Computed values

[DFT (r2SCAN)] TaNb2Mo3Al2 (C2): cell length a = 7.133 angstrom, lattice constant b = 7.154 angstrom, cell parameter along the c axis = 5.084 angstrom, mass per unit volume = 9.070 g/cm³, average nearest-neighbor distance = 2.598 angstrom, β angle of the conventional unit cell = 90.29 °